Computed values

a single Zn adatom on clean GaN(10-10) (no reaction with the surface) was studied in rev-vdW-DF2 (remark: the same calculation in r2SCAN+rVV10 missed its lab check), where its E_bind vs. free atom (> 0 if bound) equals 0.84 eV.